Task: estimate the RPBE//rev-vdW-DF2 result for Rh(CH$_{2}$CHCH$_{2}$)$_{3}$* → Rh(CH$_{2}$CHCH$_{2}$)$_{2}$(CH$_{2}$CHCH)* + H* on Rh(111) with 5.1 × 10¹⁴ H atoms/cm² present beforehand (simulation cell of 1.57 nm² in the surface plane) (remark: any barrier to entering the layer is left out).
Answer: E$_{TS}$ relative to the gas-phase reactant 1.10 eV

Task: estimate the r2SCAN+rVV10//rev-vdW-DF2 result for N$_{2}$H$_{4}$* → 2 NH$_{2}$* on Cp-precovered Ru(0001) (1.9 Cp/nm²) (simulation cell of 1.59 nm² in the surface plane) (remark: the same calculation in rev-vdW-DF2 missed its lab check on clean surfaces' barriers; any barrier to entering the layer is left out).
Answer: E$_{TS}$ relative to the gas-phase reactant -1.04 eV

Q: What does optB88-vdW//rev-vdW-DF2 give for NH$_{3}$* dissociation to NH$_{2}$* + H* on Br/Mo(110) with 3.6 Br atoms/nm² (simulation cell of 1.12 nm² in the surface plane) (remark: the same calculation in rev-vdW-DF2 missed its lab check on clean surfaces' barriers; any barrier to entering the layer is left out)?
A: The E$_{TS}$ relative to the gas-phase reactant is -0.33 eV.

Task: estimate the RPBE//rev-vdW-DF2 result for CH$_{3}$CH$_{2}$CH$_{3}$(ads) → CH$_{3}$CH$_{2}$CH$_{2}$(ads) + H(ads) on the Ir(111) surface.
Answer: E$_{TS}$ relative to the gas-phase reactant 1.14 eV

Task: estimate the RPBE//rev-vdW-DF2 result for bond scission in SiI$_{3}$CH$_{3}$* yielding SiI$_{2}$CH$_{3}$* + I* on hexagonal MoSi$_{2}$(10$\bar{1}$1) terminated by Si atoms (remark: the surface itself rearranges).
Answer: E$_{TS}$ relative to the gas-phase reactant 0.89 eV

Task: estimate the RPBE//rev-vdW-DF2 result for the reaction Ti(N(CH3)2)2Cl2* → Ti(N(CH3)2)2Cl* + Cl* on Si-terminated C54-TiSi2(111).
Answer: E$_{TS}$ relative to the gas-phase reactant 1.08 eV